Simulation summary

Task: estimate the r2SCAN+rVV10 result for the reaction Ru(C5H5)* + H2 → RuH(C5H5)* + H* (with that H on an atom that held the fragment) on hydroxylated monoclinic ZrO2(-111), with 4.5 bridging OH per nm², carrying the product of O-H* + RuCp2 → O-Ru(C5H5)* + CpH (simulation cell cross-section 1.33 nm²) (remark: the precursor's own reaction is doubtful).
Answer: length of the new H-O bond in the product 0.96 Å and length of the new Ru-H bond in the product 1.70 Å

Q: What does r2SCAN+rVV10 give for the reaction aniline → NHPh* + H* (by N-H scission) on amorphous HfO2 with 6.7 F per nm² (1.19 nm² cell) (remark: one patch of a glass that a learned potential made; the slab has a lower form)?
A: The length of the new H-O bond in the product is 0.97 Å and the length of the new N-Hf bond in the product is 2.18 Å.